Simulation summary

CaPdBN (space group P4/nmm) / SevenNet-l3i5 (machine-learned potential) (remark: without LO-TO splitting) / top zone-centre optical mode 1093 cm-1
SrCu4Sb4 (space group I4/m) / GGA-PBEsol (remark: without LO-TO splitting) / top zone-centre optical mode 231 cm-1
NbCu2 (space group Immm) / GGA-PBEsol (remark: without LO-TO splitting) / top zone-centre optical mode 232 cm-1
C5H5BrClN (space group Pca21), at 1.5 GPa / r2SCAN+D3(BJ) (remark: without LO-TO splitting) / top zone-centre optical mode 3245 cm-1
Nb5Te2 (space group I4/mmm) / r2SCAN+D3(BJ) (remark: without LO-TO splitting) / top zone-centre optical mode 237 cm-1
BaIrPtS6 (space group P312) / MACE-MPA-0 (machine-learned potential) (remark: without LO-TO splitting) / top zone-centre optical mode 335 cm-1
ScNb4Fe5 (space group P4/mmm) / MACE-MPA-0 (machine-learned potential) (remark: without LO-TO splitting) / top zone-centre optical mode 238 cm-1
In2BAl2P5 (space group I-4m2) / GGA-PBEsol (remark: without LO-TO splitting) / top zone-centre optical mode 596 cm-1
ZrRhGa (space group P-6m2) / GGA-PBEsol (remark: without LO-TO splitting) / top zone-centre optical mode 242 cm-1
GeC (germanium carbide) (space group P3m1) / GGA-PBEsol (remark: without LO-TO splitting) / top zone-centre optical mode 783 cm-1
La2FeSn (space group Pnma) / MACE-MPA-0 (machine-learned potential) (remark: doubtful: it relaxed to a cell whose proportions differ from the given one's by over 8%; without LO-TO splitting) / top zone-centre optical mode 152 cm-1
NaInAsH (space group P63mc) / r²SCAN (remark: without LO-TO splitting) / top zone-centre optical mode 1516 cm-1
PuCoC2 (space group Amm2) / r²SCAN (remark: doubtful; without LO-TO splitting) / top zone-centre optical mode 1278 cm-1
LaGa2Si2 (space group P-3m1) / GGA-PBEsol (remark: without LO-TO splitting) / top zone-centre optical mode 317 cm-1
KTlCa2Br6 (space group R3) / PET-OMAD-S (machine-learned potential) (remark: without LO-TO splitting) / top zone-centre optical mode 197 cm-1
RbCuGeF6 (space group P312) / DFT-LDA (remark: without LO-TO splitting) / top zone-centre optical mode 577 cm-1